Simulation summary

MnHg2Te3 [Cm] (+3% shear strain between [010] and [001]) was studied in DFT-LDA, where its magnetic moment equals 0.00 μB/atom.

Within DFT-LDA, L12 GaNi3 is found to have a magnetic moment of 0.19 μB/atom. As measured, GaNi3 (Pm-3m) has a saturation moment per atom of 0.029 μB (doped with 0.1 at.% Fe; printed per Fe atom, magnetization).

Within GGA-PBE, AuCuMn2As2 [P-4m2] is found to have a magnetic moment of 1.14 μB/atom.

Fe3CoPtNi [P4mm] was studied in GGA-PBE, where its magnetic moment equals 1.87 μB/atom.